Computed values

Formula & Symmetry & System & Functional & Remark & Result \\
\hline
Cs$_2$ReFBr$_5$ & I4mm & (100) facet, thickness t = 14.9 Å & r2SCAN+D3(BJ) & not the ground state & E$_{surf}$ 0.18 J/m² \\
SrRh$_6$Ge$_3$Si & P-6m2 & - & DFT (PBEsol) & - & density of states within about 0.4 eV of the Fermi energy 0.408 states/eV per atom \\
LiPoO$_2$Br & P2$_1$/m & (001) facet, thickness t = 7.2 Å & r2SCAN+D3(BJ)-ATM & - & E$_{surf}$ 0.93 J/m² \\
SrMnF$_6$ & R-3m & (11-20) facet, thickness t = 10.7 Å & HSE06 hybrid DFT & - & E$_{surf}$ 0.18 J/m² \\
NiPS & P2$_1$/c & (110) facet, thickness t = 7.7 Å & TM & doubtful: it includes the strain energy of another functional's geometry & E$_{surf}$ 1.06 J/m² \\
Ca3Zn2Si4 & C2/m & (001) surface, 16.2 Å film & HSE06 hybrid DFT & - & work function Φ 4.25 eV \\
Ta$_3$VPt$_{12}$ & Fmm2 & - & PET-OMAD-S (machine-learned potential) & - & bulk elastic modulus 270 GPa \\
Ni$_3$PtPd$_8$Tl$_4$ & I4/mmm & - & PBEsol+DMFT & - & largest lasting magnetic moment of any d shell in the paramagnetic regime 0.911 μB; maximum short-time (τ = 0) d-shell moment 1.054 μB \\